First-principles data

Formula; Space group; Method; Result
ZrU3Tl3S8; R-3m; r2SCAN+rVV10; states at the Fermi level 0.18 per eV per atom
difluorobenzene (C6H4F2); P2_1/c; r2SCAN+rVV10; "mean Bader charge (C) 0.17 e; mean Bader charge (H) 0.09 e; mean Bader charge (F) -0.68 e"
Y2BiPaO8; P2/m; DFT-r2SCAN; "field gradient Vzz (Y) 4.99 ×10²¹ V/m²; field gradient's asymmetry (Y) 0.35; field gradient Vzz (Bi) 49.4 ×10²¹ V/m²; field gradient's asymmetry (Bi) 0.87; quadrupole coupling size (Bi) 504 MHz; highest NQR line (Bi) 78.7 MHz"
Ru2EuAs2; I4/mmm; DFT-r2SCAN; "electrons per atom (filled shells, Eu 5d) 1.6; electrons per atom (filled shells, Eu 4f) 6.8; band centre from the Fermi level (filled shells, Eu 4f) -0.44 eV; electrons per atom (filled shells, Ru 4d) 7.4; band centre from the Fermi level (filled shells, Ru 4d) -2.67 eV; electrons per atom (filled shells, As 4s) 1.5"